monoclinic ordered Ta0.25Nb0.75C [#11], at 3 GPa by DFT (PBEsol) => DOS within ~0.4 eV of EF 0.347 states/eV per atom
tetragonal Fe2Pt5Zn [#139], ferromagnetic by DFT (PBEsol) => DOS within ~0.4 eV of EF 0.764 states/eV per atom, spin polarisation in the vicinity of the Fermi level -7.03 %, max. atomic spin moment ms 2.887 μB
trigonal InB7P6As2 [#156], +1.6% biaxial strain parallel to (0001) by r2SCAN+D3(BJ) => DOS within ~0.4 eV of EF 0.109 states/eV per atom, ΔE vs. the undeformed cell 7.861 meV/atom, average in-plane normal stress (+ tensile, − compressive) 5.796 GPa
tetragonal HgInGa4Se8 [#111], -0.5% biaxial strain parallel to (001) by WC => DOS within ~0.4 eV of EF 0.264 states/eV per atom